Formula	Symmetry	experiment	Functional	Remark	Formation energy [eV per atom]
Ni3Sn	Fm-3m, no. 225	Ni3Sn (LT, P63/mmc): formation enthalpy -99.6 kJ/mol, or -0.258 eV/atom (298 K, nominal composition Ni0.74Sn0.26, tin solution calorimetry)	r²SCAN	-	-0.1
B4P2AsSb	Pmm2	-	GGA-PBEsol	-	0.0
Mg2CdSn5O8	Pm	-	r²SCAN	doubtful: it includes the strain energy of another functional's geometry	-1.7
Cd2ZnS2Se	P3m1	-	GGA-PBEsol	-	-0.6